diffusion of the pair of substitutional Mn and a vacancy on Al sites along the Σ3 (111)[1-10] symmetric tilt grain boundary in CsCl-type IrAl; GGA-PBEsol (remark: not checked against measurements); ΔE_seg (reference: same defect in bulk IrAl, negative = segregation favored): 1.84 eV